Calculated properties

Formula	Space group	System	Theory	Surface energy [J/m²]	expt.
ScMn2BC	Cmcm	(100) surface, ending in ScMn2BC over ScMn2BC	r2SCAN meta-GGA	2.63	-
(10-10)-oriented AgIr2Mg3Y3 surface	P-62m	terminated by a half-occupied layer of YMgAg over Mg	r2SCAN meta-GGA	1.14	-
(010)-oriented Ir3Si5 surface	P21/c	terminated by Si over a half-occupied layer of Ir2Si2 and 2 Ir	r2SCAN meta-GGA	1.83	-
(100)-oriented Ca5Ge3O11 surface	P-1	terminated by 2 O over Ca (out of CaGe), Ge (out of CaGe) and 2 O	r2SCAN meta-GGA	0.84	-
(010)-oriented Gd4GeO8 surface	Pnma	terminated by a half-occupied layer of O over a half-occupied layer of Gd, a half-occupied layer of Gd, a half-occupied layer of O and O	r2SCAN meta-GGA	1.20	-
(10-10)-oriented CuZr6Te2 surface	P-62m	terminated by Zr over Te	r2SCAN meta-GGA	1.37	-
(100)-oriented Zr3Ge surface	P42/n	terminated by Zr over Ge and Zr	r2SCAN meta-GGA	1.86	-
(103)-oriented NiBa2F6 surface	I4/mmm	terminated by a half-occupied layer of F over F and F	r2SCAN+U	0.52	-
(110)-oriented ordered Sr1.5Ca0.5MnO4 surface	P4mm	terminated by a half-occupied layer of O over Sr3CaMn2O4	r2SCAN+U	1.15	-
(10-11)-oriented Ti10Si7 surface	P-31m	terminated by Ti over Si	r2SCAN meta-GGA	1.98	-
(110)-oriented V5Cs2O13 surface	I4mm	terminated by O over O, a half-occupied layer of Cs, V and 2 O	r2SCAN+U	0.52	-
(201)-oriented In3Se2S2 surface	C2/m	terminated by a half-occupied layer of In over Se	r2SCAN+rVV10	0.29	-
(001)-oriented In2Sr3Ge surface	Cmcm	terminated by In over Sr	r2SCAN meta-GGA	0.71	-
(112)-oriented Sn3InPd4La2 surface	P-4m2	terminated by PdSn over La2Pd2InSn	r2SCAN meta-GGA	0.99	-
(100)-oriented Hf2Ge surface	I4/mcm	terminated by Hf over Ge	r2SCAN meta-GGA	2.58	-
(10-1)-oriented Ge2SbS3 surface	P21/m	terminated by S over 2 S	r2SCAN+rVV10	0.21	-
(10-10)-oriented NiMoP surface	P-62m	terminated by Mo over P	r2SCAN meta-GGA	2.21	-
(100)-oriented InAuSr surface	Pnma	terminated by Sr over In	r2SCAN meta-GGA	0.82	-
(201)-oriented FeMn2B2 surface	P4/mbm	terminated by B over Mn	r2SCAN meta-GGA	2.62	-
(100)-oriented rock-salt cadmium oxide surface	-	terminated by CdO over CdO	r2SCAN meta-GGA	0.77	CdO (Fm-3m): mean surface energy = 0.5 J/m² (rough surface enthalpy from heat of dissolution of powder, heat of solution calorimetry)
kosmochlor (CrNaSi2O6)	-	(110)-oriented surface, terminated by O over CrO	r2SCAN+U	1.18	-
Ba4PtTi2O10	Cmce	(001) surface, ending in half a plane of O over TiO2	r2SCAN meta-GGA	0.85	-
(10-11)-oriented Zn2BaF6 surface	P-31m	terminated by F over F and Zn	r2SCAN meta-GGA	0.45	-
Rb2PdH4	P42/mnm	(101) surface, ending in Rb over 2 H	r2SCAN meta-GGA	0.15	-
Ba3TeS2	P-3m1	(10-11) surface, ending in half a plane of Te over Ba	r2SCAN+rVV10	0.61	-
(001)-oriented cesium yttrium pyrophosphate surface	P21/c	terminated by O over O and Cs	r2SCAN meta-GGA	0.56	-
(001)-oriented RuAgO4 surface	I41/a	terminated by 2 O over AgRu, pattern: 1 of 2 that end so	r2SCAN meta-GGA	0.27	-
(011)-oriented CoMo2B2 surface	Immm	terminated by MoB over Co	r2SCAN meta-GGA	3.60	-
(11-20)-oriented SnHgYb surface	P63mc	terminated by SnHgYb over SnHgYb	r2SCAN meta-GGA	0.82	-
(10-14)-oriented GaBaGe surface	P63/mmc	terminated by GaGe over GaGe and 4 Ba	r2SCAN meta-GGA	0.52	-
(010)-oriented Rb2UO2Cl4·2H2O surface	P-1	terminated by Cl over H	r2SCAN meta-GGA	0.12	-
(0001)-oriented indium triphosphide surface	R-3m	terminated by In over 3 P	r2SCAN meta-GGA	0.39	-